First-principles data

wurtzite-stannite Cu2CdSiSe4, -1% strain applied along the [100] axis | DD-PBE0 | computed band gap: 1.33 eV